At the r2SCAN level, CuMnS4(010) in P21/c shows a workfunction of 5.06 eV. According to r2SCAN, ScF3 in P-3m1 has a density of 3.54 g/cc, a signed distance to the hull of all other phases (positive above) of 98 meV/atom and an E_coh of 5.82 eV per atom. Experimentally, ScF3 (Pm-3m) has a density of 2.53 g/cm³ (293 K) and a cohesive energy of 5.86 eV per atom (heats of formation). At the r2SCAN level, YGeO3 in P21/c shows a volume per atom of 15.7 Å³/atom. According to r2SCAN, LuGa4 in I4/mmm has a formation energy of -0.36 eV per atom. At the r2SCAN+rVV10 level, NH4CdCl3-type SrHfSe3 shows a bulk modulus B of 54 GPa. According to r2SCAN+U, ScCrF5 in P4/nmm has a maximum on-site magnetic moment of 3.09 Bohr magnetons, a μ0M of 0.00 T and a min(E_non-FM) − EFM of -21 meV per magnetic atom. At the r2SCAN level, Sr3Mo2Al3 in Cmcm shows a formation energy of -0.17 eV per atom. At the r2SCAN level, Sc2NbO5 in C2/m shows a formation energy of -3.38 eV per atom.